Simulation summary

Si on C's site near the interface of nitrided SiO2 on the polar faces of 4H-SiC, 3.1 Å into the 4H-SiC from interface 2, the C face, (000-1), of 4H-SiC against nitrided SiO2, at a site bonded to 4 Si
functional: HSE06
remark: one site in one model; a metastable level; this method missed its lab check
position of the 0/-1 charge transition level relative to the valence-band maximum of 4H-SiC: 3.02 eV
(0/-1) level below E<sub>C</sub> of 4H-SiC: 0.11 eV
(0/-1) charge transition level above the VBM of amorphous SiO<sub>2</sub>: 5.33 eV
E<sub>CBM</sub>(a-SiO<sub>2</sub>) − ε(0/-1): 2.15 eV
position of the -1/-2 charge transition level relative to the valence-band maximum of 4H-SiC: 2.44 eV
(-1/-2) level below E<sub>C</sub> of 4H-SiC: 0.70 eV